{"formula": "HfO2", "sg": "No. 29", "case": "nearest-neighbor Al_Hf–F_O pair, charge -1, spin 1/2, on the O site with 3 Hf at a mean 2.10 Å, about C1 symmetry, nucleus: Hf with 7 O at 2.05 to 2.23 Å, 3.42 Å from the atom with the most spin", "xc": "PBEsol on HSE06 geometries", "remark": "this charge is never the stable one; the electron may be partly the host's own", "site spin magnetisation (Voronoi-cell integration) [electrons]": 0.027}
{"formula": "4H-SiC", "case": "nearest-neighbor Al_Si–Al_Si pair, 4H polytype, charge -1, spin 1/2, on the hexagonal site of Si and the hexagonal site of Si, about Cs symmetry, nucleus: Si with 4 C at 1.85 to 1.90 Å, 3.57 Å from the atom with the most spin, mean of 4 alike", "xc": "DD-PBE0 on HSE06 geometries", "site spin magnetisation (Voronoi-cell integration) [electrons]": -0.001}
{"formula": "diamond cubic Si", "sg": "Fd-3m", "case": "Se on Si's site next to Zn on Si's site, charge +1, spin 1/2, about Cs symmetry, nucleus: Si with 4 Si at 2.35 to 2.36 Å, 3.8 Å from the atom with the most spin, mean of 2 alike, the lower in isotropic coupling's size of 2 such", "xc": "PBEsol on HSE06 geometries", "remark": "probably depends on the cell's size", "site spin magnetisation (Voronoi-cell integration) [electrons]": 0.012}